Calculated properties

When a neutral Se vacancy (site 5 of 7) in Mo4Se7Te (space group P3m1, no. 156) (36-atom cell) is calculated with PBE+D3(BJ), the mean radial displacement of the defect's first coordination shell (positive outward) is 0.027 angstrom and the largest atomic shift in the host crystal is 0.101 angstrom.
When a neutral Zr vacancy in ZrHfO4 (space group I4_1/a, no. 88) (24-atom cell) is calculated with GGA-PBE, the mean radial displacement of the defect's first coordination shell (positive outward) is 0.543 angstrom and the largest atomic shift in the host crystal is 1.294 angstrom.